{"formula": "bare Ge(111), with adatoms and rest atoms (2×2)", "case": "etch step PF3(g) → F (on 1 Ge) + PF2 (on 1 Ge) (PF3 breaking its P-F bond), 1.66 nm² cell", "xc": "transition-state theory on rev-vdW-DF2//r2SCAN+rVV10", "remark": "not checked against measurements; a lower path may exist", "log10 of the reaction rate per free site in s⁻¹ from the gas phase at 1 Torr and 25 °C": -12.5, "log10 of the reaction rate per free site in s⁻¹ from the gas phase at 1 Torr and 250 °C": -6.7, "log10 of the reaction rate per free site in s⁻¹ from the gas phase at 1 Torr and 600 °C": -3.4, "log10 of the rate constant in s⁻¹ for reaction from the adsorbed state at 25 °C": -6.3, "log10 of the rate constant in s⁻¹ for reaction from the adsorbed state at 250 °C": 1.2, "log10 of the rate constant in s⁻¹ for reaction from the adsorbed state at 600 °C": 5.2}
{"formula": "α-cristobalite SiO2(101) with 4.9 single silanols per nm²", "case": "reaction O-WCl4* + Si2H6 → O-WHCl3* + SiH2(SiH3)Cl (ligand swap with a co-reactant; following O-H* + WCl5 → O-WCl4* + HCl; the grafted W is bonded to one O and one OH of the surface), 1.63 nm² cell", "xc": "transition-state theory on HSE06-D3(BJ)//r2SCAN+rVV10 with a ωB97M-V cluster correction", "remark": "not checked against measurements; the reference surface relaxed to a lower form", "log10 of the reaction rate per free site in s⁻¹ from the gas at 1 Torr and 100 °C": -5.3, "log10 of the reaction rate per free site in s⁻¹ from the gas at 1 Torr and 200 °C": -3.6, "log10 of the reaction rate per free site in s⁻¹ from the gas at 1 Torr and 300 °C": -2.5, "log10 of the reaction rate per free site in s⁻¹ from the gas at 1 Torr and 400 °C": -1.7, "log10 of the rate constant in s⁻¹ from the adsorbed state at 100 °C": -0.1, "log10 of the rate constant in s⁻¹ from the adsorbed state at 200 °C": 2.6}